Calculations on TiN [Fm-3m] (under a constant hydrostatic pressure of 8 GPa, in tension along [100], other stresses relaxed, stress and strain counted from the hydrostatic state) with r²SCAN yield a volumetric strain at a tensile strain of 1% of 0.7 %, a volumetric strain at a tensile strain of 2.5% of 1.7 %, a volumetric strain at a tensile strain of 5% of 3.3 % and a volumetric strain at a tensile strain of 7.5% of 5.1 %. Calculations on a vacancy of O in hexagonal La2O3 [P-3m1] (charge -1, spin 1/2, on the O site with 6 La at a mean 2.73 Å, about C3v symmetry, nucleus: La with 7 O at 2.31 to 2.75 Å, 3.98 Å from the atom with the most spin, mean of 3 alike) with HSE06 (remark: hardly checked against measurements for such a metal; this charge is never the stable one; the defect's images may have set the spin's place; the orbital term is left out, and may be large; the isotropic part lacks core polarization) yield a ¹³⁹La isotropic hyperfine coupling constant of 14.0 MHz and an anisotropic ¹³⁹La hyperfine coupling constant b (A∥ = a + 2b) of 0.31 MHz. With r²SCAN+rVV10, we obtain for the reaction Si-O + H2S → Si-SH + H-O of one molecule with one Si-O bond in amorphous SiO2 (at one 1.61 Å bond picked as typical, with the attacked Si bonded to 4 O, and the leaving O to 2 Si at an angle of 158° to the bond) (remark: this method missed its lab check on reaction energies; a learned potential made the glass) a reaction energy ΔE referenced to the isolated molecule and the bare glass, negative if favorable of 1.51 eV. Calculations on an O atom (bonded to 1 In and 2 Ga at 1.85 to 2.12 Å) in In-Ga-Zn oxide (amorphous, 3:1:1 metal atomic ratio) (defect-free, quenched sample 3) with r²SCAN with semicore states (remark: such values missed their lab check; a learned potential made the glass) yield a ¹⁷O NMR quadrupolar coupling parameter C_Q of 5.07 MHz. Calculations on the aqueous reaction HF + SiF(NHSiH3)3 → SiF2(NHSiH3)2 + SiH3(NH2) (undissociated molecules at 1 mol/L in pure water, no explicit solvent) with DLPNO-CCSD(T)/CBS//B3LYP-D4 plus ωB97M-V/SMD solvation (remark: checked against only a few measurements; the continuum hydrates HF too weakly) yield a reaction Gibbs energy Δ_rG at 25 °C of -67.9 kJ mol⁻¹. With HSE06 on r²SCAN geometries, we obtain for a Zn atom (bonded to 4 O; 3.45 Å from the defect) at interstitial H (charge -1; as a hydroxyl; nearest metals Ga at 2.4 Å, In at 2.7 Å, In at 2.8 Å, Ga at 3.1 Å and Zn at 3.4 Å) in In-Ga-Zn oxide (amorphous, 1:3:2 metal atomic ratio) (remark: such values missed their lab check; a learned potential made the glass; metals trap two of the electrons, and in HSE06 such forms are almost never as stable as charge +1) a ⁶⁷Zn quadrupolar coupling constant C_Q of 17.3 MHz. With r²SCAN+rVV10//rev-vdW-DF2, we obtain for SiCl4 adsorbed on Si-terminated C54-TiSi2(111) (remark: the same calculation in rev-vdW-DF2 missed its lab check on binding energies) a harmonic Gibbs free energy of adsorption at 10 Pa and 200 °C of 0.79 eV, a harmonic Gibbs free energy of adsorption at 10 Pa and 300 °C of 1.02 eV and a harmonic Gibbs free energy of adsorption at 10 Pa and 400 °C of 1.24 eV. With r²SCAN+rVV10//rev-vdW-DF2, we obtain for the elementary step *MoOCl3 + *AlH2 → *AlH2Cl + *MoOCl2 on the Mo(110) surface (remark: this method puts whole depositions too far uphill) a reaction energy with each species adsorbed separately of -0.09 eV. Calculations on an isolated system of one neutral manganese atom and one neutral xenon atom (lowest electronic state found) with scalar-relativistic r²SCAN yield a HOMO energy at 2.2 Å of -3.61 eV, a HOMO energy at 2.4 Å of -3.50 eV, a HOMO energy at 2.6 Å of -3.57 eV, a HOMO energy at 2.8 Å of -3.72 eV, a HOMO energy at 3 Å of -3.89 eV and a HOMO energy at 3.25 Å of -4.09 eV. With scalar-relativistic r²SCAN, we obtain for an isolated system of one neutral oxygen atom and one neutral mercury atom (lowest electronic state found, relative to the separate atoms) (remark: not checked against measurements) an interaction energy at a separation of 1.8 Å of -0.196 eV and an interaction energy at a separation of 2 Å of -0.568 eV. With rev-vdW-DF2, we obtain for an untwisted (0°) bilayer of SnS2 atop ZrS2 with the bottom-to-top stacking sequence AbC BcA (sites lettered from the bottom, anions in capitals, strained to a common lattice) (remark: not checked against measurements; sensitive to the choice of valence shells) a bilayer energy minus that of the AbC AbC stacking sequence of 19.16 meV per unit cell and a vertical separation between the closest atomic planes of neighboring layers of 3.027 Å. Calculations on a freestanding 0.49-nm-diameter nanowire oriented along the [111] direction of cubic Ta (tantalum) [Im-3m] (3 atoms per repeat) with RPBE on rescaled r²SCAN geometries (remark: not checked against measurements) yield an energy per atom relative to the bulk crystal at 0 K of 2.399 eV atom⁻¹ and an energy relative to bulk, normalised to the nominal surface area (T = 0 K) of 2.56 J m-2. Calculations on monoclinic (P21/c) ZrO2 with Sb on 6.25% of the cation sites and compensating vacancies on 1.56% of the O sites (stress-free, one quasi-random Zr30Sb2O63 cell) with LDA (remark: not checked against measurements) yield a pseudocubic lattice parameter, shortest axis of 5.095 Å, a second-longest pseudocubic lattice parameter of 5.202 Å and a largest of the three pseudocubic cell lengths of 5.252 Å. Calculations on the (113) surface of CoSi2 (cobalt disilicide) (fluorite structure, unreconstructed, terrace ending in a whole Si-Co-Si layer, vicinal to (111), third lowest-energy edge termination in PBEsol at midway chemical potentials, whose least coordinated atom is Co with 4 neighbours, with 1 fewer Si atom per period than the crystal and its terraces would have) with PBEsol (remark: not checked against measurements) yield a surface formation energy (chemical potentials midway between the pure elements' limits) of 2.59 J m-2. With PBEsol on r²SCAN+rVV10 geometries, we obtain for a self-supporting (001)-cut sheet of tetragonal anatase (I41/amd) TiO2 made up of 10 layers of cations (bare) (remark: not checked against measurements; these methods wrongly put other TiO2 phases below rutile) a relative energy with respect to the bulk rutile phase (P42/mnm) of 132.0 meV per cation and a total energy of the uncleaved crystal relative to that of bulk rutile (space group P42/mnm) of -63.4 meV per cation. Calculations on the aqueous cleavage of the P-O bond of [PH(O)2-OPH(O)2]²⁻ by water (3 further explicit waters, in pure water, associative path) with LC-ωPBE-D3(BJ)/SMD//B3LYP-D4 (remark: this method missed its lab check; continuum solvation is poor at so high a charge) yield a G(reactant complex) − G(separated reactants) at 25 °C of -2.4 kJ mol⁻¹, a ΔG‡(TS1) relative to separated reactants (P–O formation + 2 H transfers, 25 °C) of 125.4 kJ mol⁻¹, a Gibbs free energy of the intermediate (adduct) relative to the separated reactants at 25 °C of 98.1 kJ mol⁻¹ and a ΔG(separated reactants → product complex) at 25 °C of -22.7 kJ mol⁻¹.